Computed values

[HSE06 on r2SCAN geometries] glassy InGaZnO₄, In atom (bonded to 5 O; 3.83 Å from the defect) at interstitial H (charge +1; as a hydroxyl; nearest metals In at 2.4 Å, In at 2.6 Å, Ga at 2.9 Å, In at 3.0 Å and Ga at 3.1 Å) (remark: such values missed their lab check, which had only other elements; a learned potential made the glass): C_Q(¹¹⁵In) = 197 MHz
[rev-vdW-DF2] adlayer of NiCp on Al/Ni-terminated NiAl(110), cell cross-section 1.64 nm^2: electron work function at a surface coverage of 0.6 nm⁻² = 4.55 eV, mean net charge per adsorbate from Bader analysis, coverage 0.6 per nm² = -0.57 e, electron work function at a surface coverage of 1.2 nm⁻² = 4.38 eV, mean net charge per adsorbate from Bader analysis, coverage 1.2 per nm² = -0.59 e, electron work function at a surface coverage of 1.8 nm⁻² = 4.30 eV, mean net charge per adsorbate from Bader analysis, coverage 1.8 per nm² = -0.62 e
[PBEsol on HSE06 geometries] aluminum nitride (AlN), As replacing Al, charge -3, spin 1/2, about C1 symmetry, nucleus: Al with 4 N at 1.84 to 1.92 Å, 2.73 Å from the atom with the most spin (remark: this charge is never the stable one): ²⁷Al quadrupolar coupling constant = -5.48 MHz, N↑ − N↓ in the atom's Voronoi cell = 0.025 electrons
[RPBE] nickel monosilicide (NiSi) (Pnma), Zr replacing Ni (remark: not checked against measurements): E_f − E_f,min for Zr sites, Ni-rich limit bounded by zero native defect formation energy = 2.40 eV, E_f − E_f,min for Zr sites, Si-rich limit bounded by zero native defect formation energy = 0.00 eV, E_f − E_f,min for Zr sites at mid-range chemical potentials = 0.52 eV
[r2SCAN + Boltzmann transport with a constant mean free path] Sr₃Ag₂ (R3̄), r2SCAN-relaxed structure (remark: this method missed its lab check; the bands' parts of the mean Hall coefficient nearly cancel, so unequal scattering could change even its sign): ordinary low-field Hall coefficient R_H for B ∥ a at 295 K (negative for electrons) = -1.54 ×10⁻¹⁰ m³/C, low-field ordinary Hall coeff. (295 K, B ∥ c, n-type negative) = -0.063 ×10⁻¹⁰ m³/C, ordinary Hall effect (OHE) coefficient averaged over orientations at 295 K (weak field, negative for electrons) = -1.05 ×10⁻¹⁰ m³/C
[optB88-vdW//rev-vdW-DF2] CHNH_ads → CNH_ads + H_ads on silicon-terminated TiSi₂(111) with the C54 structure (remark: not checked against measurements; the surface itself rearranges): ΔE of reaction with adsorbates at infinite separation = 0.84 eV
[RPBE + harmonic transition-state theory on rescaled rev-vdW-DF2 geometries and vibrations] diffusion of subsurface C toward the Mo(110) surface, 1.8 carbon atoms per square nanometer, reaching the best surface site from the best buried site no deeper than 2.15 Å: base-10 logarithm of the rate constant in s⁻¹ at 200 °C = 2.9, base-10 logarithm of the rate constant in s⁻¹ at 300 °C = 4.7, base-10 logarithm of the rate constant in s⁻¹ at 400 °C = 6.0
[r2SCAN ΔSCF on HSE06 geometries] HfO₂ on Si(110) with an interfacial SiO₂ layer, O atom (bonded to 2 Si at 1.61 to 1.63 Å with an angle of 134°; 0.4 Å into the amorphous HfO2 from the SiO2/HfO2 interface nearest the channel's upper face) in a stack (remark: atoms' shifts narrowly missed their lab check; one small model of the interface; includes this model's interface dipole): O 1s binding energy minus its mean inside the amorphous SiO₂ on the top side of the channel = 0.47 eV
[transition-state theory on ωB97M-V//r2SCAN+rVV10] amorphous SiO2 with 4.1 OH per nm², reaction O-H* + (O)2ZrCl2* → (O)3ZrCl* + HCl (later ligand exchange; following O-H* + ZrCl4 → O-ZrCl3* + HCl and then O-H* + O-ZrCl3* → (O)2ZrCl2* + HCl; the grafted Zr is bonded to two O and one OH of the surface), 1.45 nm² cell (remark: r2SCAN+rVV10 missed its lab check on barriers; one patch of a glass that a learned potential made; the products lie above the transition state): log10[k(100 °C)/s⁻¹] = 2.0, log10[k(200 °C)/s⁻¹] = 4.4, log10[k(300 °C)/s⁻¹] = 6.0, log10[k(400 °C)/s⁻¹] = 7.1
[r2SCAN+rVV10] bare tungsten(110), reaction Mo(PhEt)2 → C16H19Mo* + H* (by C-H scission; Mo(PhEt)2 = bis(ethylbenzene)molybdenum) at a full inhibitor layer of aniline (bound by aniline → C6H6N* + ½ H2; 2.0 per nm²), simulation cell cross-section 1.48 nm² (remark: not checked against measurements): activation energy from the adsorbed state = 0.41 eV
[r2SCAN+rVV10//rev-vdW-DF2] Mo(NH₃)Br₄* → Mo(HBr)(NH₂)Br₃* on the Mo/N-terminated β-Mo₂N(001) surface (remark: this method puts whole depositions too far uphill; may include the slab's own magnetism): ΔE of reaction with adsorbates at infinite separation = 1.35 eV
[r2SCAN on r2SCAN+rVV10 geometries] freestanding HfO₂ membrane with (101) faces and 8 cation layers, derived from the polar oIII polymorph (Pca2_1), polar axis [001], F-substituted surfaces, 1 O per 36 Å² on each face exchanged for 2 F apiece (remark: not checked against measurements; it may have no barrier to the lower form; only metastable): difference in vacuum energy level, positively poled face minus negatively poled face = -2.35 eV
[HSE06 on r2SCAN geometries] amorphous 1:1:2 indium-gallium-zinc oxide, O atom (bonded to 1 In and 3 Zn; 3.11 Å from the defect) at interstitial H (charge +1; as a hydroxyl; nearest metals Zn at 2.3 Å, In at 2.5 Å, Zn at 2.6 Å, In at 2.7 Å and Zn at 3.2 Å) (remark: such values missed their lab check; a learned potential made the glass): ¹⁷O quadrupole coupling C_Q (eQV_zz/h) = -1.41 MHz
[HISS] H interstitial in amorphous In-Ga-O (In:Ga = 2:1), sample #6, 180 atoms (remark: a learned potential made the glass; not checked against measurements): E_CBM − ε(+1/-1) for the lowest-energy site at each q (hydride only at q = -1) = -0.69 eV, CTL (+1/-1) depth from the CBM, most stable site at each charge = -0.21 eV
[GGA-PBEsol] HfO₂ with the monoclinic P21/c structure and 6.25% cationic substitution by Si, epitaxially strained to the (001) plane of the polar phase at +2% biaxial strain, in its own lowest-energy orientation, single Hf₃₀Si₂O₆₄ SQS (remark: not checked against measurements): min(a_pc, b_pc, c_pc) = 5.087 Å, intermediate pseudocubic lattice constant = 5.095 Å, longest pseudocubic lattice constant = 5.370 Å
[scalar-relativistic r2SCAN] Ga–Ir pair (neutral atoms, isolated), spin-polarized (unrestricted), lowest state found: ⟨S²⟩ at 0.35 Å = 2.00, ⟨S²⟩ at 0.4 Å = 2.01, ⟨S²⟩ at 0.45 Å = 2.00, ⟨S²⟩ at 0.5 Å = 0.00, ⟨S²⟩ at 0.6 Å = 0.00, ⟨S²⟩ at 0.7 Å = 0.00